Simulation summary

According to r²SCAN+D3(BJ), P8Se11S (No. 1) (remark: doubtful) has a hole effective mass (harmonic mean over directions) of 1.533 mₑ.